First-principles data

Crystal  Symmetry  Case  Method  Remark  Result
MoAsBr  No. 160  -  r2SCAN+rVV10  -  calculated smallest direct gap 0.961 eV
MnHg intermetallic  No. 221  on the lattice of MnPd  PBEsol  -  density of states within about 0.2 eV of the Fermi level 0.812 states/eV per atom; mean Fermi velocity 3.349 10⁵ m/s; spin polarisation near the Fermi level -46.97 %; largest spin moment on one atom 3.134 μB
zinc-blende InAs  -  +3.6% shear strain between [001] and [110]  revPBE  -  energy relative to the unstrained cell 3.825 meV/atom; shear stress 1.143 GPa
HfZrCl8  P2  +0.75% biaxial strain in the (001) plane  r2SCAN+D3(BJ)  doubtful  hole mass (harmonic mean over directions) 1.992 m_e
FePtPdNi intermetallic  No. 47  -  PET-OMat-S (machine-learned potential)  -  volume 13.6 Å³ per atom
Ga5BN4P2  No. 156  -  PET-OMAD-S (machine-learned potential)  -  bulk modulus 146 GPa
CaZn2P2 (calcium zinc phosphide)  No. 164  +3% biaxial strain in the (10-10) plane  PBEsol  -  lowest optical phonon at the zone centre (negative if imaginary) 82.21 cm⁻¹
Mn3Fe3Sn2N2 (manganese iron tin nitride)  No. 115  +1.6% biaxial strain in the (100) plane  PBE  -  net moment 1.16 μB per atom